Crystal	Symmetry	Functional	Result
K₃LiPu₂O₉	P3̄m1, no. 164	r²SCAN shifted to the HSE06 gap	n_o(589 nm) 2.40; refractive index for 589 nm light polarised parallel to the c-axis 2.46
Bi₃SnSe₆	P2₁/m, no. 11	r²SCAN+rVV10	calculated SOC-corrected band gap 0.00 eV
HfTiS₄	P2/m, no. 10	r²SCAN+rVV10	B 31.4 GPa
alpha-trizinc diphosphide	-	r2SCAN	3d orbital population per Zn atom (occupied states) 10; occupied Zn 3d band centre relative to the VBM -7.44 eV; 3p orbital population per P atom (occupied states) 4.7; occupied P 3p band centre relative to the VBM -3.20 eV